Calculated properties

Formula & Symmetry & System & Functional & Remark & Result \\
\hline
monoclinic Ba4AgGe & #15 & neutral C_i center, 24-atom cell, from the pure elements & MACE-MPA-0 (machine-learned potential) & - & formation energy 1.4 eV \\
AgCu4Zn8 & C2/m & neutral H interstitial, 26-atom cell, from the pure elements & DFT-HSE06 & doubtful: it includes the strain energy of another functional's geometry & formation energy 0.9 eV \\
monoclinic Li4Ca2MgSi2N6 & #12 & Bi_Si center, 1 in 4 & SCAN0 & - & computed gap between filled and empty levels 2.492 eV; net spin moment of the cell 1 μB; largest spin moment on one atom 0.275 μB \\
CaGaAl2 & - & (001) film, about 11 Å thick (on the ordered crystal's own axes), with Mg for the outermost Al & DFT-r2SCAN & - & work function 3.2 eV \\
Y4InSe3 & I4/mmm & - & DFT-PBEsol & - & elastic constant C33 186.2 GPa; elastic constant C44 25.13 GPa; Poisson's ratio (Hill average) 0.265; longitudinal speed of sound in a polycrystal 4.650 km/s; transverse speed of sound in a polycrystal 2.629 km/s; elastic Debye temperature 299.7 K \\
L12 TiPt3 & Pm-3m & (311) surface, 7.1 Å film & DFT-PBEsol & - & density of states within about 0.2 eV of the Fermi level 0.705 states/eV per atom \\
triclinic AlGa3S2Se4 & #1 & - & DFT-PBEsol & doubtful: it relaxed to a cell whose proportions differ from the given one's by over 8% & mean electron effective mass 0.17 m_e \\
CuTeSeCl & P21/c & sheet, 2 layers & HSE06+D3 & - & computed smallest direct gap 2.072 eV \\